Q: What does r²SCAN+rVV10 give for Sb incorporated on the Se sublattice (Sb_{Se}) (site 4 of 4) in Pb₄Mg₃S₃Se₄ [Cm, monoclinic] (sublattice concentration 1/12)?
A: The substitution energy is 2.5 eV.

Task: estimate the LDA result for Pb incorporated on the Al sublattice (Pb_{Al}) (site 6 of 6) in Al₆N₂P₃As [Cm, monoclinic] (sublattice concentration 1/18) (remark: doubtful: it includes the strain energy of another functional's geometry).
Answer: substitution energy 3.2 eV